{"formula": "Cs6YSc2As3Se3", "sg": "P-62m", "xc": "PW91", "remark": "doubtful: it includes the strain energy of another functional's geometry", "ΔE_mix vs. P-6m2 Cs2YAsSe and P-6m2 Cs2ScAsSe [meV/atom]": -1.969}
{"formula": "As3Cs6ScSe3Y2", "sg": "#189", "xc": "DFT (LDA)", "remark": "doubtful: it includes the strain energy of another functional's geometry", "ΔE_mix vs. P-6m2 Cs2YAsSe and P-6m2 Cs2ScAsSe [meV/atom]": -2.528}